Computed values

When the band of the Si-N stretch of N bonded to two C, Hf and Si (mixed with the symmetric Si-C stretch of CH3 bonded to Si; one mode per cell) at the reacting site after the step O-H* + SiMe2(NMe2)2 → O-SiMe2(NMe2)* + HNMe2 on hydroxylated monoclinic HfO2(-111), with 2.3 terminal OH and 2.3 bridging OH per nm² (1.3 nm² cell) is calculated with rev-vdW-DF2 (remark: not checked against measurements; the product may have lower forms), the infrared intensity per cell for polarization perpendicular to the surface is 11 km/mol.
When the band of the antisymmetric C-H stretch of CH3 bonded to Ru and Si (2 modes per cell) at the reacting site after the step SiHMe3 → SiMe3* + H* on Ru(0001) (clean) (cell area 1.0 nm²) is calculated with r2SCAN+rVV10 (remark: not checked against measurements; the product may have lower forms), the infrared intensity per cell for polarization perpendicular to the surface is 0.1 km/mol.
We ran r2SCAN+rVV10 on the band of the antisymmetric C-H stretch of CH3 bonded to N (the lower in wavenumber of 2 such; one mode per cell) at the reacting site after the step O-HfCl3* + MeNH2 → O-HfCl2(NHMe)* + HCl (earlier: HfCl4 binds at O-H and loses Cl as HCl) on α-cristobalite SiO2(101) with 4.9 single silanols per nm² (1.6 nm² cell) (remark: not checked against measurements; the product may have lower forms) and found that its infrared intensity per cell for polarization perpendicular to the surface is 0.0 km/mol.
We ran GGA-PBEsol on the band of the torsion of OH bonded to Si (one mode per cell) at the reacting site before the step O-H* + O-MoO2Cl* → (O)2MoO2* + HCl (earlier: MoO2Cl2 binds at O-H and loses Cl as HCl) on Si(100)-(2×1), with one OH and one H on each dimer, and every OH on the same side of the row (1.2 nm² cell) (remark: not checked against measurements; another conformer than in r2SCAN+rVV10) and found that its infrared intensity per cell for polarization perpendicular to the surface is 0.6 km/mol.
When the band of the C-H stretch of CH bonded to two C and two Mo (4 modes per cell) at the reacting site after the step RuCp2 → Ru(C5H5)* + C5H5* on bare Mo(110) (1.1 nm² cell) is calculated with GGA-PBEsol (remark: not checked against measurements; the product may have lower forms), the infrared intensity per cell for polarization perpendicular to the surface is 0.6 km/mol.
We ran GGA-PBEsol on the band of the bend of CH bonded to two C and Hf (mixed with the C-C stretch of CH bonded to two C and Hf; C-C stretch of CH3 bonded to C; the highest in wavenumber of 5 such; one mode per cell) at the reacting site after the step N-H* + Hf(MeCp)2Me(OMe) → N-Hf(MeCp)2(OMe)* + CH4 on β-Si3N4(0001) with surface densities of 6.0 nm⁻² for NH2 and 6.0 nm⁻² for NH (cell area 1.5 nm²) (remark: not checked against measurements; the product may have lower forms) and found that its infrared intensity per cell for polarization perpendicular to the surface is 1.0 km/mol.
We ran GGA-PBEsol on the band of the Ga-O stretch of O bonded to Ga and Ti (mixed with the Ti-O stretch of OH bonded to Ga and Ti; Ti-Cl stretch of Cl bonded to Ti; one mode per cell) at the reacting site after the step O-H* + TiCl4 → O-TiCl3* + HCl on a-InGaZnO4 with 6.9 surface OH sites per nm² (cell area 1.2 nm²) (remark: not checked against measurements; one small patch, and a learned potential made the glass; the product may have lower forms; rough, from few k-points) and found that its in-plane infrared intensity Ix + Iy per cell is 32 km/mol.
We ran rev-vdW-DF2 on the band of the Al-O stretch of OH bonded to two Al and Hf (mixed with the Hf-O stretch of OH bonded to Hf; one mode per cell) at the reacting site after the step O-HfCl3* + H2O → O-HfCl2(OH)* + HCl (earlier: HfCl4 binds at O-H and loses Cl as HCl) on hydroxylated α-Al2O3(0001) with a bridging OH density of 15.3 nm⁻² (cell area 1.4 nm²) (remark: not checked against measurements; the product may have lower forms; less sure, as it couples to atoms that were held) and found that its infrared intensity per cell for polarization perpendicular to the surface is 4.1 km/mol.
We ran rev-vdW-DF2 on the band of the antisymmetric La-O stretch of O bonded to Hf and three La (mixed with the Hf-O stretch of OH bonded to Hf and two La; skeletal bend at La bonded to eight O; one mode per cell) at the reacting site before the step O-HfCl3* + H2O → O-HfCl2(OH)* + HCl (earlier: HfCl4 binds at O-H and loses Cl as HCl) on hydroxylated hexagonal La2O3(0001), with 10.0 OH per nm² (1.2 nm² cell) (remark: not checked against measurements; one of several forms of this termination) and found that its infrared intensity per cell for polarization perpendicular to the surface is 0.2 km/mol.
We ran GGA-PBEsol on the band of the rock of CH3 bonded to C (mixed with the rock of CH3 bonded to N; the higher in wavenumber of 2 such; 2 modes per cell) at the reacting site after the step N-H* + Hf(NEtMe)4 → N-Hf(NEtMe)3* + HNEtMe on AlN(10-10) with all Al on-top sites singly occupied by NH2 and all N on-top sites by H (cell area 0.9 nm²) (remark: not checked against measurements; the product may have lower forms) and found that its infrared intensity per cell for polarization perpendicular to the surface is 3.3 km/mol.
When the band of the C-H stretch of CH bonded to three C (16 modes per cell) on hydrogen-terminated diamond (111) surface with one H on each surface C (cell area 0.9 nm²) is calculated with GGA-PBEsol (remark: not checked against measurements; rough, from few k-points), the in-plane infrared intensity Ix + Iy per cell is 0.0 km/mol.
When the band of the antisymmetric deformation of SiH3 bonded to Ge (2 modes per cell) at the reacting site after the step SiH4(g) → SiH3* + H* (at the two atoms of one dimer (bare Ge and bare Ge)) on otherwise Cl-covered Ge(001)-2×1 (2.6 nm² cell) is calculated with GGA-PBEsol (remark: not checked against measurements; the product may have lower forms; rough, from few k-points), the in-plane infrared intensity Ix + Iy per cell is 120 km/mol.
When the band of the antisymmetric deformation of GeH3 bonded to Si (2 modes per cell) at the reacting site after the step GeH4(g) → GeH3* + H* (at the two atoms of one dimer (bare Si and bare Si)) on clean Si0.75Ge0.25(001)-2×1 (2.4 nm² cell) is calculated with GGA-PBEsol (remark: not checked against measurements; the product may have lower forms), the infrared intensity per cell for polarization perpendicular to the surface is 1.8 km/mol.